Calculated properties

Compound & Symmetry & Case & Functional & Remark & Surface energy [J/m²] \\
\hline
GdInO3 & Ibca & (111) surface & r2SCAN & - & 0.9 \\
triclinic Al$_{10}$Sr$_5$Si$_{14}$O$_{48}$(010) surface & No. 1 & - & r2SCAN & perhaps lowered by a distortion & 1.4 \\
orthorhombic In$_3$Pd$_2$Mg(111) surface & No. 63 & - & r2SCAN & - & 0.9 \\
tetragonal Mo$_5$Si$_3$(110) surface & - & - & PBEsol & - & 2.6 \\